compound  system  theory  remark  result
cubic diamond (C)  Cl_i migration, path: the lowest for long-range travel, charge +1  DFT (r2SCAN)  this method missed its lab check  migration volume (positive if pressure raises the barrier) 0.0 Å³; slope of the migration barrier with tensile biaxial strain in the (001) plane (minimum over orientations) -188 meV/%; slope of the migration barrier with tensile biaxial strain in the (001) plane (maximum over orientations) 344 meV/%; slope of the migration barrier with tensile strain under uniaxial stress along [110] (minimum over orientations) -124 meV/%; slope of the migration barrier with tensile strain under uniaxial stress along [110] (maximum over orientations) 277 meV/%
CH3CHCH3 adsorbed on Al-terminated γ-TiAl(110)  -  optB88-vdW//rev-vdW-DF2  the same calculation in rev-vdW-DF2 missed its lab check  formation energy (against CH4(g) and H2(g)) 1.75 eV